Computed values

Calculations on TiMoRu (space group P4/nmm) with DFT-r2SCAN yield a volume per atom of 15 A^3/atom.
With DFT-HSE06, we obtain for tetragonal Rh₂TaZr (space group P4/mmm) a volume per atom of 17 A^3/atom.